First-principles data

| compound | system | theory | spontaneous polarisation along c, taken as half the switched charge [μC/cm²] | average anion displacement relative to the cations [Å] | path-averaged effective charge of an anion [e] |
|---|---|---|---|---|---|
| wurtzite Al0.75Sc0.25N alloyed with Ga at 8.33% of the cation sites | (0001) film at 0% biaxial strain, one quasi-random Al32Sc12Ga4N48 cell, uniform polarization reversal through the layered hexagonal structure | r2SCAN+rVV10 | 118.2 | 1.112 | -3.00 |